CaCd2SSe2 (Imm2)
functional: PBEsol
transverse speed of sound in a polycrystal: 1.410 km/s
elastic Debye temperature: 155.3 K

GeC (P6_3/mmc, no. 194), ε_[0001] = -2.4%, uniaxial
functional: LDA
lowest optical phonon at the zone centre (negative if imaginary): 27.80 cm⁻¹

MoPt2-type VNi2, ε_biax = +3.6% in the (001) plane, all other strains zero
functional: PET-OMAD-S (machine-learned potential)
energy relative to the unstrained cell: 41.07 meV/atom
mean in-plane stress, positive in tension: 15.24 GPa

PtNb2Te6 (C2/m, no. 12)
functional: r2SCAN+D3(BJ)
density of states within about 0.2 eV of the Fermi level: 0.493 states/eV per atom

InSn3 (I-42d, no. 122)
functional: HSE06
volume: 27.3 Å³/atom

SnO2 (C2/m)
functional: SCAN
calculated band gap: 1.85 eV
measured: SnO2 (phase not stated): band gap = 3.5 eV (approximate value, undoped n-type)

WMo2Te6 (C2/m, no. 12), (001) plane strained biaxially by -1.2%
functional: r2SCAN+rVV10
volume: 25.4 Å³/atom

SiCl4 (I-43m, no. 217)
functional: PET-OMat-S+D3(BJ) (machine-learned potential)
shear modulus (Hill average): 2.89 GPa
Young's modulus (Hill average): 7.04 GPa
elastic constant C11: 5.90 GPa
elastic constant C12: 3.25 GPa
elastic constant C44: 4.84 GPa
Poisson's ratio (Hill average): 0.216